Simulation summary

| Compound | Space group | System | Method | Surface energy [J/m²] |
|---|---|---|---|---|
| Cu3AsSe2S2 | C2 | (101) surface | r2SCAN meta-GGA | 0.30 |
| monoclinic iron monogermanide | - | (3 1 1) surface plane | r2SCAN meta-GGA | 1.26 |
| Li4TeO5 | P-1 | (0 0 1) surface plane | r2SCAN meta-GGA | 0.71 |
| MgGaAl | Pnma | (001) surface | r2SCAN meta-GGA | 0.86 |
| ScHf5N5 | C2/m | (1 0 1) surface plane | r2SCAN meta-GGA | 1.73 |
| Mn6FeRh | P4/mmm | (421) surface | r2SCAN meta-GGA | 2.09 |
| Pt5ZnAl2 | Cmmm | (1 1 1) surface plane | r2SCAN meta-GGA | 1.91 |
| Ca3Al3N5 | P-1 | (0 1 0) surface plane | r2SCAN meta-GGA | 1.49 |
| SrZnSnSe4 | Ama2 | (1 0 0) surface plane | r2SCAN+rVV10 | 0.53 |
| CaPr2Sn2 | P4/mbm | (301) surface | r2SCAN meta-GGA | 0.98 |
| ordered Ta0.5Nb0.5CuAl | Amm2 | (1 0 0) surface plane | r2SCAN meta-GGA | 2.28 |
| calcio-olivine (calcium orthosilicate) | - | (0 1 0) surface plane | r2SCAN meta-GGA | 1.20 |
| ordered Sr0.75Ca0.25Ge2 | R32 | (11-20) surface plane | r2SCAN meta-GGA | 0.66 |
| Sr2Pb3O8 | C2/m | (1 1 1) surface plane | r2SCAN meta-GGA | 0.85 |
| Ni3CuBe2 | P4/mmm | (0 0 1) surface plane, spin-restricted | r2SCAN+rVV10 | 2.49 |
| ThBi | Pm-3m | (2 1 1) surface plane | r2SCAN meta-GGA | 0.71 |
| Y4Ga2O | I4/mmm | (0 0 1) surface plane | r2SCAN meta-GGA | 0.92 |
| Fe2Co3Ge | P-3m1 | (10-12) surface plane | r2SCAN meta-GGA | 2.19 |
| Ti3Ni4Zn | R-3m | (01-18) surface plane | r2SCAN meta-GGA | 1.82 |
| LuMg2Ir | Cmcm | (0 4 1) surface plane | r2SCAN meta-GGA | 1.14 |
| Sr3Hf2O7 | Ccce | (0 1 0) surface plane | r2SCAN+rVV10 | 0.94 |
| Y8C3N | R-3m | (01-15) surface | r2SCAN meta-GGA | 1.04 |
| Ba4Ta2O9 | P-62m | (10-11) surface plane | r2SCAN meta-GGA | 0.71 |
| SmRh3C | Pm-3m | (1 1 0) surface plane | r2SCAN meta-GGA | 1.88 |